Compound; Symmetry; System; Method; Work function φ [eV]
AcAuPb(100) surface; F-43m; -; r2SCAN meta-GGA; 3.44
CrIr(101) surface; Pmma; no spin; DFT (PBE); 4.53
Sr2ScIrSb2; P-4m2; (001) surface; r2SCAN+rVV10; 2.32
Ba4PdPt3(10-10) surface; P-3m1; -; r2SCAN meta-GGA; 1.81